Calculated properties

gaseous InMe2(AsH3)⁺, singlet, cation of: (arsine)dimethylindium by ωB97X-D3(BJ) → net Hirshfeld charge on the In atom 0.72 e, Hirshfeld fragment charge per coordinated methyl group -0.05 e, Hirshfeld charge on the arsine ligand 0.37 e
gaseous Sb(OMe)2, name: dimethoxoantimony by binary-encounter-Bethe (BEB) theory on Hartree-Fock orbitals with an ωB97M-V threshold (remark: not checked against measurements) → Maxwellian-averaged ionization rate coefficient at an electron temperature of 2 eV 5.1e-16 m³/s, Maxwellian-averaged ionization rate coefficient at an electron temperature of 3 eV 3.1e-15 m³/s, Maxwellian-averaged ionization rate coefficient at an electron temperature of 5 eV 1.7e-14 m³/s, Maxwellian-averaged ionization rate coefficient at an electron temperature of 10 eV 8.6e-14 m³/s
amorphous InGaZnO4 of low density (5.24 g/cm³), O atom (bonded to 3 In and 1 Ga at 1.91 to 2.23 Å), defect-free, quenched sample 8 by r2SCAN with semicore states (remark: such values missed their lab check; a learned potential made the glass) → ¹⁷O C_Q -1.81 MHz
clean (001)-oriented C54 TiSi2 surface, surface Ti atom (bonded to H and 8 Si, and to S of the adsorbate; level with the adsorbate-free surface's top heavy atom) beside reacted H2S (split into SH (on Si and Ti) and H (on Si and Ti)), coverage 0.64 per nm² by r2SCAN+rVV10 (remark: the thin slab distorts; the surface is metastable, as it has a lower form; other products may be lower) → internuclear distance of the titanium-hydrogen bond 1.98 Å, shortest Ti–Si bond length 2.59 Å, largest bonded Ti–Si distance 3.01 Å, d(Ti–S_ads) 2.57 Å
Ru monomer on Cu(100) by r2SCAN+rVV10 → energy change for site exchange with a surface atom -0.702 eV
amorphous multicomponent oxide with In, Ga and Zn cations in a mole ratio of 1:3:6, O atom (bonded to 1 In and 3 Zn at 1.90 to 2.15 Å), defect-free, quenched sample 4 by r2SCAN (remark: such values missed their lab check; a learned potential made the glass) → ¹⁷O C_Q -3.11 MHz, η_Q 0.49
elementary step C2H4* → 2CH2* on the Ni(111) surface by optB88-vdW//rev-vdW-DF2 (remark: the same calculation in rev-vdW-DF2 missed its lab check) → reaction barrier measured from the adsorbed reactant 1.02 eV, TS energy vs. gas-phase reactant 0.01 eV
IrO(hfac) on Ir(211), hfac: hexafluoroacetylacetonate by rev-vdW-DF2 → shortest Ir(adsorbate)–Ir(surface) bond length 2.59 Å, minimum bond length from adsorbed-species oxygen to surface iridium 1.93 Å, minimum bond length from adsorbed-species carbon to surface iridium 2.18 Å, longest intra-adsorbate Ir-O bond length 2.22 Å, longest intra-adsorbate O-C bond length 1.35 Å, longest intra-adsorbate C-C bond length 1.55 Å
zircon-type ZrSiO4, H interstitial defect, in its lowest form at each charge by HSE06 (remark: not checked against measurements) → (+/-) thermodynamic transition level above the valence band edge 4.75 eV, ∂(ε(+1/-1) − E_VBM)/∂P 3 meV/GPa, pressure coefficient of E_C − ε(+1/-1) 24 meV/GPa
the gas-phase reaction Al(MeCp)I2 → AlI2 + MeCp by optB88-vdW//PBE0-D3(BJ) (remark: not checked against measurements) → ΔH_298K of reaction 277.0 kJ/mol
S at the Σ5 (310)[001] symmetric tilt grain boundary in fcc Ag, one solute atom per 1.07 nm² by r2SCAN (remark: only its sign was checked against measurements) → Rice-Wang strengthening energy per solute atom (positive = strengthening, negative = embrittling), solute left at its as-cleaved site -0.85 eV, ΔW_sep (solute at its as-cleaved surface site) -0.13 J m-2
RhPb in P6/mmm, r2SCAN structure by LAK + Boltzmann transport with a constant mean free path (remark: the same calculation in r2SCAN missed its lab check; so anisotropic that a polycrystal's value can lie far from the mean) → ordinary R_H (B ∥ a, B → 0, 295 K) 0.248 ×10⁻¹⁰ m³/C, low-field ordinary Hall coefficient R_H at 295 K for B ∥ c -24.6 ×10⁻¹⁰ m³/C, direction-averaged ordinary low-field Hall coefficient R_H at 295 K (negative for electrons) -8.05 ×10⁻¹⁰ m³/C
Pca2₁ Hf0.5Zr0.5O2 with 6.25% Ti on the cation sites, (111) film at -1% biaxial strain, one quasi-random Hf15Zr15Ti2O64 cell, lowest unconstrained path found for polarization reversal in 32 formula units by PBEsol (remark: not checked against measurements) → transition-state energy for polarization switching, relative to the initial polar state 34.8 meV per formula unit
rutile-phase TiO2 with 1 substitutional Ge on the Ti sublattice per 8-formula-unit supercell, (001) film at -2% biaxial strain, space group C2/m, the ideal rutile cell's axes a ≤ b, single domain at 0 K and fixed strain by r2SCAN+rVV10 with PBEsol's Born charges and ε∞ (remark: this method missed its lab check; undoped rutile TiO2 comes out much too soft) → isotropic average of the static dielectric tensor 137, total (electronic + ionic) out-of-plane dielectric constant 132, static ε_r (E ∥ a) 139, b-axis static dielectric constant 139, c-axis static dielectric constant 132
diamond (C), substitutional Mg, in its lowest form at each charge by HSE06 → isotropic elastic dipole in charge state -2 with the Fermi level at the VBM (positive for lattice expansion) 32.8 eV
amorphous Al2O3 between Mo(110) electrodes with 6.2 more O per nm², O atom (bonded to 3 Al at 1.76 to 1.87 Å; 2.7 Å from the defect's centre; 3.7 Å into the amorphous Al2O3 from the electrode's outer plane) at an O vacancy (1.2 Å outside the electrode's outer plane) in a stack by LAK ΔSCF on r2SCAN geometries (remark: atoms' shifts narrowly missed their lab check; one small model of the interface; the stack has a lower, rebuilt form; the oxide's binding energies are probably too high) → O 1s binding energy relative to the Fermi level, calibrated to one measured line 531.64 eV
Cl_O in a stack of (010)-oriented m-ZrO2 between (001)-oriented TiN electrodes with an O excess of 5.5 nm⁻², 10.4 Å from the electrode's outer plane at interface 1, in the monoclinic ZrO2, at a site bonded to 3 Zr, 9.2×10¹³ per cm² by HSE06 (remark: one site in one model) → defect charge state q at the Fermi level of the electrode 1 e, Bader electrons gained by the electrode from the defect 0.40, shortest bond length of the Cl atom, to Zr 2.42 Å, net atomic charge of Cl from Bader analysis -0.69 e
a-GeS2, one H2 molecule, at one cell's lowest site, centred 3.12 Å from the nearest atom of the undisturbed glass, closest contact H to S 2.98 Å by r2SCAN on r2SCAN+rVV10 geometries (remark: not checked against measurements; a learned potential made the glass) → solution energy E_sol (gas-phase reference, negative = bound) 0.00 eV
hydroxylated monoclinic ZrO2(-111), with 2.3 terminal OH, 2.3 bridging OH and 2.3 H2O per nm², reaction O-H* + HfCl4 → O-HfCl3* + HCl (first ligand exchange), 1.33 nm² cell by HSE06-D3(BJ)//r2SCAN+rVV10 → post-reaction slab LUMO (vs. vacuum, any volatile product removed) -2.77 eV
gaseous TiBr4 by PBE0-D3(BJ) → d(Ti-Br), central atom to ligand 2.312 Å, IAO partial charge of the central Ti atom 1.04 e, QTAIM charge on the central Ti atom 1.91 e
gas-phase reaction of IrCl(CO)3 with SiH4 giving the oxidative-addition product IrH(SiH3)Cl(CO)3 by ωB97X-D3(BJ) → Hirshfeld charge q_Ir in reactant 1 0.00 e, internuclear distance of the reacting Si–H bond in the second reactant 1.48 Å, Mayer bond order (MBO) of the reactive Si–H bond in the second reactant 0.96, Hirshfeld charge on Si in the second reactant 0.29 e
CHOH* → COH* + H* on the Si-terminated tetragonal MoSi2(112) surface by harmonic transition-state theory on optB88-vdW//rev-vdW-DF2 (remark: the same calculation in rev-vdW-DF2 missed its lab check on barriers) → lg(k_rev/s⁻¹) at 300 °C, site-normalised, unit coverages 3.0
CH2ICH adsorbed on Ru(0001) by RPBE//rev-vdW-DF2 (remark: the same calculation in rev-vdW-DF2 missed its lab check; some starts fell apart, so it may be short-lived) → formation energy (gas-phase references: CH4, HI, H2) 2.07 eV
HCN* → CN* + H* on the Al-terminated Al3Ta(110) surface by r2SCAN+rVV10//rev-vdW-DF2 (remark: not checked against measurements) → reaction energy E_rxn, non-interacting separate adsorbates 0.41 eV
perovskite SrTiO3:Zr (1 Zr_Ti per 4 f.u.), (111) film at 0% biaxial strain, space group P1, pseudocubic axes a ≤ b ≤ c, single domain at 0 K and fixed strain by LDA (remark: the same calculation in r2SCAN+rVV10 missed its lab check; for one orientation of the dopants; seems to include a switch that may be irreversible; the cell is polar, so this may be a frozen ferroelectric's response; r2SCAN+rVV10 missed a lab check of how strain shifts anatase's soft mode; omits the quantum motion that keeps real SrTiO3 non-polar) → out-of-plane ΔP at 1 MV/cm (softer polarity) 18.06 μC/cm², stored energy density U (E = 1 MV/cm, out of plane, softer polarity) 5.92 J/cm³
gas-phase dissociation RhMe → Rh + CH3 by r2SCAN-D4//ωB97X-D3(BJ) (remark: not checked against measurements; a ground state's spin is unsure; an atom's spin-orbit lowering may be too small) → bond dissociation energy (BDE) at 0 K 2.32 eV
neopentane adsorbed on α-cristobalite SiO2(101) with 4.9 single silanols per nm², coverage 0.61 per nm², intact by HSE06-D3//r2SCAN+rVV10 (remark: the same calculation in r2SCAN+rVV10 missed its lab check) → ΔE_ads (negative means binding) -0.38 eV
the reaction Al(CH3)3* → Al(CH3)2* + CH3* on Al/Sc-terminated Al3Sc(111) precovered with 16.4 Al per nm², 1.16 nm² cell by RPBE//rev-vdW-DF2 (remark: the surface itself rearranges; only an estimate, as no saddle converged; the top lies below the separated reactants or products) → TS energy vs. gas-phase reactant -0.52 eV, transition-state destabilization relative to the clean surface, both energies referenced to the gas (positive = less stable) -0.62 eV
anatase TiO2 co-doped with 1 Be substituting for Ti and 2 interstitial H per 16 formula units, lowest arrangement found, stress-free, space group P1, the ideal anatase cell's axes a ≤ b by PBEsol (remark: the same calculation in r2SCAN+rVV10 missed its lab check) → soft-mode wavenumber along a 227 cm⁻¹, wavenumber of the soft transverse optical phonon polarised along b 203 cm⁻¹, soft-mode frequency ω_s in the c direction 317 cm⁻¹, proportion of the ionic dielectric response along a arising from the soft phonon 0.16, soft-mode fraction of the ionic dielectric constant along b 0.12, ratio of the soft-mode dielectric strength to the ionic permittivity along c 0.15
MgF2(110) slab, reaction Mg(CH3)* + F* + CH4(g) → Mg(CH3)2* + HF(g) at a top Mg atom (originally bonded to 5 F), 1.58 nm² cell by rev-vdW-DF2//r2SCAN+rVV10 (remark: not checked against measurements; a state may be metastable) → reaction energy of the ligand's uptake 3.57 eV
reaction MoHCp(CO)3* → MoHCp(CO)2* + CO* on Mo(110) by harmonic transition-state theory on rev-vdW-DF2 (remark: this method missed its lab check on barriers; it probably has a faster way to split) → log10 k_fwd (s⁻¹) at 200 °C 12.3, log10 k_fwd (s⁻¹) at 300 °C 12.4, log10 k_fwd (s⁻¹) at 400 °C 12.4, lg(k_rev/s⁻¹) at 300 °C, site-normalised, unit coverages 6.1, log10 of the reactive uptake coefficient per gas-surface collision at T = 300 °C 0.0
amorphous Ga-Zn-O with Ga:Zn = 1:2, O atom (bonded to 3 Zn; 3.13 Å from the defect) at interstitial H (charge -1; as H on metal; nearest metals Ga at 1.6 Å, Zn at 1.8 Å, Zn at 2.8 Å, Ga at 2.9 Å and Ga at 2.9 Å) by LAK on r2SCAN geometries (remark: such values missed their lab check; a learned potential made the glass; usually not the lowest form at this charge) → ¹⁷O C_Q 2.60 MHz